First-principles data

MnPdO6 (P1) was studied in r²SCAN+rVV10, where its C44 equals 46.0 GPa, its C55 equals 22.8 GPa, its C66 equals 11.9 GPa, its C14 equals 9.7 GPa, its C15 equals -0.3 GPa and its C16 equals -1.2 GPa.
HfMg₃Pt₄ (Pmma) was studied in r2SCAN, where its C44 equals 61.4 GPa, its C55 equals 39.8 GPa and its C66 equals 65.7 GPa.
Within r²SCAN+U, Sr6MnIn(BO3)6 (P-1) is found to have a C45 of 4.1 GPa, a C46 of 2.6 GPa and a C56 of 5.6 GPa.
IrNaO₆Pr₂ (P2₁/c) was studied in r2SCAN, where its C11 equals 173 GPa, its C12 equals 100 GPa, its C13 equals 82.5 GPa, its C22 equals 181 GPa, its C23 equals 86.5 GPa and its C33 equals 214 GPa.
Ce₃Sn (Pm3̄m) was studied in r2SCAN, where its C11 equals 65.6 GPa, its C12 equals 25.0 GPa and its C44 equals 40.3 GPa.
Sr2ZnGa3 (Cm) was studied in r2SCAN, where its C46 equals 8.6 GPa.
C11H11AgN2O3S (P-1) was studied in r²SCAN+rVV10, where its C45 equals 0.3 GPa, its C46 equals 2.2 GPa and its C56 equals 5.1 GPa.
Ge₄MgRu (I4/mcm) was studied in r2SCAN, where its C11 equals 238 GPa, its C12 equals 42.9 GPa, its C13 equals 38.5 GPa, its C33 equals 144 GPa, its C44 equals 66.4 GPa and its C66 equals 83.0 GPa.
Within r2SCAN, CoFe₆Ir (P4/mmm) is found to have a C11 of 361 GPa, a C12 of 106 GPa, a C13 of 163 GPa, a C33 of 309 GPa, a C44 of 124 GPa and a C66 of 69.1 GPa.
Within r2SCAN, Sc₃Y₂ (I4/mmm) is found to have a C11 of 87.9 GPa, a C12 of 10.7 GPa, a C13 of 38.4 GPa, a C33 of 65.4 GPa, a C44 of 37.4 GPa and a C66 of 29.8 GPa.
Ca₅N₅V (Pbcm) was studied in r2SCAN, where its C11 equals 193 GPa, its C12 equals 49.8 GPa, its C13 equals 67.1 GPa, its C22 equals 194 GPa, its C23 equals 58.4 GPa and its C33 equals 171 GPa.
Within r2SCAN, AsNSc₃ (Cmcm) is found to have a C11 of 252 GPa, a C12 of 59.4 GPa, a C13 of 64.7 GPa, a C22 of 176 GPa, a C23 of 77.8 GPa and a C33 of 264 GPa.
BCMn₂Y (Cm) was studied in r2SCAN, where its C44 equals 142 GPa, its C55 equals 92.6 GPa, its C66 equals 103 GPa, its C15 equals 2.4 GPa, its C25 equals 19.2 GPa and its C35 equals -6.4 GPa.
MnSi₃Ta₄ (I4/mcm) was studied in r2SCAN, where its C11 equals 374 GPa, its C12 equals 145 GPa, its C13 equals 103 GPa, its C33 equals 382 GPa, its C44 equals 79.1 GPa and its C66 equals 154 GPa.
Within r²SCAN+U, V3O5F (Pm) is found to have a C46 of -2.7 GPa.
In₄MnSe₈Zn (P4̄) was studied in r²SCAN+rVV10, where its C11 equals 49.0 GPa, its C12 equals 29.9 GPa, its C13 equals 28.9 GPa, its C33 equals 52.0 GPa, its C44 equals 25.8 GPa and its C66 equals 27.9 GPa.
Within r2SCAN, CuTi₃ (P4/mmm) is found to have a C11 of 204 GPa, a C12 of 62.9 GPa, a C13 of 106 GPa, a C33 of 172 GPa, a C44 of 77.4 GPa and a C66 of 43.5 GPa.
NbO₈P₂Tl (P2₁/c) was studied in r2SCAN, where its C11 equals 70.0 GPa, its C12 equals 21.1 GPa, its C13 equals 5.1 GPa, its C22 equals 79.9 GPa, its C23 equals 39.8 GPa and its C33 equals 50.3 GPa.
Within r²SCAN+U, BaFeF5 (P21/c) is found to have a C44 of 15.0 GPa, a C55 of 38.4 GPa, a C66 of 14.0 GPa, a C15 of -5.3 GPa, a C25 of -6.4 GPa and a C35 of -12.0 GPa.
Within r2SCAN, La5B2N6 (C2/m) is found to have a C11 of 264 GPa, a C12 of 85.4 GPa, a C13 of 91.7 GPa, a C22 of 205 GPa, a C23 of 76.1 GPa and a C33 of 250 GPa.
Within r2SCAN, CaS₈Zr₄ (R3̄m) is found to have a C11 of 134 GPa, a C12 of 31.2 GPa, a C13 of 20.1 GPa, a C33 of 49.2 GPa, a C44 of 22.6 GPa and a C14 of -7.4 GPa.
V8Cr2Ir (C2/m) was studied in r2SCAN, where its C44 equals 77.2 GPa, its C55 equals 106 GPa, its C66 equals 84.6 GPa, its C15 equals 18.6 GPa, its C25 equals -25.1 GPa and its C35 equals 7.6 GPa.
Within r2SCAN, BaSi₂Y (Cmcm) is found to have a C11 of 99.2 GPa, a C12 of 27.0 GPa, a C13 of 33.7 GPa, a C22 of 91.1 GPa, a C23 of 15.8 GPa and a C33 of 124 GPa.
Within r²SCAN+rVV10, C₆H₂₀I₄N₂O₂Pb (P2₁/c) is found to have a C11 of 25.9 GPa, a C12 of 10.7 GPa, a C13 of 10.7 GPa, a C22 of 32.0 GPa, a C23 of 15.3 GPa and a C33 of 24.7 GPa.